[LAK on r²SCAN geometries] amorphous In-Zn oxide (In:Zn = 1:2), O atom (bonded to 2 In and 1 Zn; 2.90 Å from the defect) at an O vacancy with one H 2.4 Å away (charge -1; as H on metal; the missing O was bonded to 2 In and 2 Zn; the metals nearest to the vacant site are In at 1.8 Å, Zn at 2.2 Å, In at 2.4 Å, Zn at 2.4 Å and Zn at 3.5 Å) (remark: such values missed their lab check; a learned potential made the glass; it may ionize in a larger cell; metals trap two of the electrons, and in HSE06 such forms are almost never as stable as charge +1): ¹⁷O C_Q = 5.91 MHz
[LAK on r²SCAN geometries] amorphous In-Ga oxide (In:Ga = 3:1), O atom (bonded to 3 In at 2.07 to 2.14 Å) (the higher in coupling of 2 such), defect-free, quenched sample 5 (remark: such values missed their lab check; a learned potential made the glass): ¹⁷O C_Q = 5.84 MHz
[LAK on r²SCAN geometries] amorphous Ga-Zn oxide (Ga:Zn = 1:1), O atom (bonded to 1 Ga and 2 Zn; 3.80 Å from the defect) at interstitial H (charge +1; as a hydroxyl; nearest metals Zn at 2.4 Å, Zn at 2.4 Å, Zn at 2.6 Å, Ga at 2.7 Å and Zn at 2.7 Å) (remark: such values missed their lab check; a learned potential made the glass; includes a lasting rearrangement of the glass): ¹⁷O C_Q = 4.47 MHz
[LAK on r²SCAN geometries] amorphous indium-gallium oxide (2:1 In:Ga), O atom (bonded to 3 In; 2.92 Å from the defect) at interstitial H (charge -1; as H on metal; nearest metals Ga at 1.6 Å, In at 2.3 Å, In at 2.9 Å, In at 3.5 Å and In at 3.6 Å) (remark: such values missed their lab check; a learned potential made the glass; usually not the lowest form at this charge; includes a lasting rearrangement of the glass): ¹⁷O C_Q = 3.97 MHz
[LAK on r²SCAN geometries] amorphous In-Ga-Zn oxide (In:Ga:Zn = 1:4:1), O atom (neighbours Ga at 1.79 Å (which has 3 O), Zn at 1.92 Å (4 O), In at 2.22 Å (6 O); 2.28 Å from the defect) at an O vacancy holding one H (charge +1; as H on metal; the missing O was bonded to 1 In, 1 Ga and 1 Zn; nearest metals Ga at 1.9 Å, In at 2.1 Å, Zn at 2.2 Å, Ga at 3.5 Å and Zn at 3.6 Å) (remark: such values missed their lab check; a learned potential made the glass): ¹⁷O C_Q = 5.03 MHz, quadrupolar asymmetry parameter η_Q = 0.52
[HSE06 on r²SCAN geometries] amorphous indium-gallium oxide (1:5 In:Ga), O atom (bonded to 1 In and 2 Ga; 3.30 Å from the defect) at an O vacancy with two H 3.9 and 4.1 Å away (charge 0; as two H on metals; the missing O was bonded to 3 Ga; the metals nearest to the vacant site are Ga at 2.1 Å, Ga at 2.1 Å, Ga at 2.8 Å, Ga at 2.9 Å and Ga at 2.9 Å) (remark: such values missed their lab check; a learned potential made the glass; includes a lasting rearrangement of the glass): ¹⁷O C_Q = 5.37 MHz
[r2SCAN] melt-quenched amorphous InGaZnO₄ (quench rate 3 K/ps), O atom (bonded to 2 Ga and 1 Zn; 3.79 Å from the defect) at an O vacancy with one H 2.9 Å away (charge -1; as H on metal; the missing O was bonded to 3 In; the metals nearest to the vacant site are In at 1.9 Å, In at 1.9 Å, In at 2.0 Å, Zn at 2.9 Å and Ga at 3.5 Å) (remark: such values missed their lab check; a learned potential made the glass; metals trap two of the electrons, and in HSE06 such forms are almost never as stable as charge +1; includes a lasting rearrangement of the glass): ¹⁷O C_Q = 3.13 MHz, quadrupolar asymmetry parameter η_Q = 0.73
[LAK on r²SCAN geometries] amorphous 4:1:1 indium-gallium-zinc oxide, O atom (bonded to 3 In and 1 Zn; 2.79 Å from the defect) at an O vacancy holding one H (charge -1; as H on metal; the missing O was bonded to 3 In; nearest metals In at 1.4 Å, In at 2.2 Å, In at 2.6 Å, In at 3.6 Å and Ga at 3.8 Å) (remark: such values missed their lab check; a learned potential made the glass; metals trap two of the electrons, and in HSE06 such forms are almost never as stable as charge +1; includes a lasting rearrangement of the glass; the sign means little, as η is near 1): ¹⁷O C_Q = -2.63 MHz
[HSE06 on r²SCAN geometries] amorphous 10:1:1 indium-gallium-zinc oxide, O atom (bonded to 3 In and 1 Zn; 3.96 Å from the defect) at interstitial H (charge -1; as a hydroxyl; nearest metals Ga at 2.7 Å, Zn at 2.7 Å, In at 2.8 Å, In at 3.0 Å and In at 3.2 Å) (remark: such values missed their lab check; a learned potential made the glass; it may ionize in a larger cell; metals trap two of the electrons, and in HSE06 such forms are almost never as stable as charge +1; includes a lasting rearrangement of the glass): ¹⁷O C_Q = -1.44 MHz
[HSE06 on r²SCAN geometries] amorphous In-Zn oxide (In:Zn = 1:3), O atom (bonded to 3 Zn; 3.12 Å from the defect) at interstitial H (charge -1; as a hydroxyl; nearest metals In at 2.5 Å, Zn at 2.5 Å, Zn at 2.6 Å, Zn at 2.6 Å and Zn at 2.7 Å) (remark: such values missed their lab check; a learned potential made the glass; it may ionize in a larger cell; metals trap two of the electrons, and in HSE06 such forms are almost never as stable as charge +1; includes a lasting rearrangement of the glass): ¹⁷O C_Q = 3.60 MHz
[HSE06 on r²SCAN geometries] amorphous Ga-Zn oxide (Ga:Zn = 5:1), O atom (bonded to 4 Ga; to 3 Ga without the defect; 2.91 Å from the defect) at an O vacancy (charge 0; the missing O was bonded to 3 Ga; nearest metals Ga at 1.5 Å, Ga at 1.6 Å, Ga at 2.3 Å, Ga at 3.4 Å and Ga at 3.4 Å) (remark: such values missed their lab check; a learned potential made the glass): ¹⁷O C_Q = 3.37 MHz
[r2SCAN] amorphous Ga-Zn oxide (Ga:Zn = 1:5), O atom (bonded to 1 Ga and 2 Zn; 2.98 Å from the defect) at an O vacancy with one H 2.8 Å away (charge -1; as H on metal; the missing O was bonded to 1 Ga and 2 Zn; the metals nearest to the vacant site are Zn at 1.5 Å, Ga at 1.6 Å, Zn at 1.9 Å, Zn at 3.2 Å and Zn at 3.5 Å) (remark: such values missed their lab check; a learned potential made the glass; metals trap two of the electrons, and in HSE06 such forms are almost never as stable as charge +1): ¹⁷O C_Q = 4.69 MHz, quadrupolar asymmetry parameter η_Q = 0.83
[r²SCAN with semicore states] amorphous In-Ga-Zn oxide (In:Ga:Zn = 2:1:3), O atom (bonded to 3 In and 1 Zn at 2.02 to 2.23 Å), defect-free, quenched sample 7 (remark: such values missed their lab check; a learned potential made the glass): ¹⁷O C_Q = 2.12 MHz
[LAK on r²SCAN geometries] glassy Ga₂O₃, O atom (neighbours Ga at 1.91 Å (which has 5 O), Ga at 1.96 Å (5 O), Ga at 1.99 Å (5 O); 2.78 Å from the defect) at interstitial H (charge -1; as H on metal; nearest metals Ga at 1.5 Å, Ga at 2.5 Å, Ga at 2.8 Å, Ga at 3.0 Å and Ga at 3.2 Å) (remark: such values missed their lab check; a learned potential made the glass; usually not the lowest form at this charge; includes a lasting rearrangement of the glass): ¹⁷O C_Q = 3.46 MHz, quadrupolar asymmetry parameter η_Q = 0.72
[LAK on r²SCAN geometries] amorphous gallium-zinc oxide (1:2 Ga:Zn), O atom (bonded to 1 Ga and 2 Zn at 1.85 to 1.91 Å), defect-free, quenched sample 4 (remark: such values missed their lab check; a learned potential made the glass): ¹⁷O C_Q = 4.56 MHz
[HSE06 on r²SCAN geometries] amorphous Ga-Zn oxide (Ga:Zn = 2:1), O atom (bonded to 1 Ga and 2 Zn; 3.21 Å from the defect) at an O vacancy holding one H (charge +1; as H on metal; the missing O was bonded to 2 Ga and 1 Zn; nearest metals Zn at 1.7 Å, Ga at 1.8 Å, Ga at 3.1 Å, Ga at 3.3 Å and Ga at 3.3 Å) (remark: such values missed their lab check; a learned potential made the glass): ¹⁷O C_Q = -3.88 MHz
[HSE06 on r²SCAN geometries] amorphous 2:3:1 indium-gallium-zinc oxide, O atom (bonded to 2 In and 1 Ga; 2.79 Å from the defect) at interstitial H (charge -1; as H on metal; nearest metals In at 1.9 Å, In at 2.0 Å, Ga at 2.7 Å, In at 3.1 Å and Zn at 3.2 Å) (remark: such values missed their lab check; a learned potential made the glass; usually not the lowest form at this charge; includes a lasting rearrangement of the glass): ¹⁷O C_Q = 5.57 MHz
[r2SCAN] amorphous 3:1:1 indium-gallium-zinc oxide, O atom (bonded to 3 In and 1 Zn; 2.51 Å from the defect) at an O vacancy with one H 2.2 Å away (charge -1; as H on metal; the missing O was bonded to 4 In; the metals nearest to the vacant site are In at 1.8 Å, In at 2.0 Å, In at 2.4 Å, In at 2.6 Å and In at 3.7 Å) (remark: such values missed their lab check; a learned potential made the glass; it may ionize in a larger cell; metals trap two of the electrons, and in HSE06 such forms are almost never as stable as charge +1): ¹⁷O C_Q = 2.50 MHz, quadrupolar asymmetry parameter η_Q = 0.29
[LAK on r²SCAN geometries] amorphous 2:1:1 indium-gallium-zinc oxide, O atom (bonded to 1 In, 1 Ga and 1 Zn at 1.83 to 2.19 Å), defect-free, quenched sample 8 (remark: such values missed their lab check; a learned potential made the glass; the sign means little, as η is near 1): ¹⁷O C_Q = 3.21 MHz
[HSE06 on r²SCAN geometries] amorphous In-Ga-Zn oxide (In:Ga:Zn = 4:2:3), O atom (bonded to 4 In; 3.93 Å from the defect) at an O vacancy (charge 0; the missing O was bonded to 1 In, 1 Ga and 2 Zn; nearest metals Ga at 1.5 Å, Zn at 1.7 Å, Zn at 2.1 Å, In at 2.4 Å and Zn at 3.4 Å) (remark: such values missed their lab check; a learned potential made the glass): ¹⁷O C_Q = 2.60 MHz
[r²SCAN with semicore states] amorphous 1:3:6 indium-gallium-zinc oxide, O atom (bonded to 2 Ga and 1 Zn at 1.84 to 2.01 Å), defect-free, quenched sample 5 (remark: such values missed their lab check; a learned potential made the glass): ¹⁷O C_Q = 5.43 MHz
[HSE06 on r²SCAN geometries] amorphous 3:2:1 indium-gallium-zinc oxide, O atom (bonded to 1 In and 2 Ga; 3.74 Å from the defect) at interstitial H (charge -1; as H on metal; nearest metals Zn at 1.7 Å, In at 2.0 Å, Ga at 3.0 Å, In at 3.3 Å and Zn at 3.4 Å) (remark: such values missed their lab check; a learned potential made the glass; usually not the lowest form at this charge; includes a lasting rearrangement of the glass): ¹⁷O C_Q = 4.21 MHz
[LAK on r²SCAN geometries] amorphous indium-zinc oxide (1:1 In:Zn), O atom (bonded to 3 In; 3.24 Å from the defect) at an O vacancy (charge 0; the missing O was bonded to 4 In; nearest metals In at 1.4 Å, In at 2.0 Å, In at 2.4 Å, In at 2.5 Å and Zn at 3.3 Å) (remark: such values missed their lab check; a learned potential made the glass): ¹⁷O C_Q = 3.72 MHz
[r2SCAN] amorphous indium-zinc oxide (1:5 In:Zn), O atom (bonded to 3 In and 1 Zn; to 2 In and 2 Zn without the defect; 2.19 Å from the defect) at interstitial H (charge -1; as a hydroxyl; nearest metals Zn at 2.4 Å, Zn at 2.4 Å, Zn at 2.6 Å, Zn at 2.8 Å and In at 2.9 Å) (remark: such values missed their lab check; a learned potential made the glass; it may ionize in a larger cell; metals trap two of the electrons, and in HSE06 such forms are almost never as stable as charge +1): ¹⁷O C_Q = 2.19 MHz, quadrupolar asymmetry parameter η_Q = 0.82